Calculated properties

- (101) surface of α-cristobalite SiO2 with 4.9 Q³ silanols/nm², band of the bend of CH bonded to two C and Hf (the 5th highest in wavenumber of 5 such; 3 modes per cell) at the reacting site after the step O-Hf(C5H5)(NMe2)(OH)* + H2O → O-Hf(C5H5)(OH)2* + HNMe2 (earlier: HfCp(NMe2)3 binds at O-H and loses NMe2 as HNMe2, then H2O replaces the grafted group's NMe2 with OH, releasing HNMe2), cell area 1.6 nm²: r²SCAN+rVV10 (remark: not checked against measurements; the product may have lower forms) IR band intensity per simulation cell (electric field along the surface normal) 74 km/mol